First-principles data

PBEsol gives C1 Hf1 (R3m, no. 160) (+2.4% isotropic strain within the (11$\bar{2}$0) plane) a mean atomic volume of 15.7 Å^3/atom.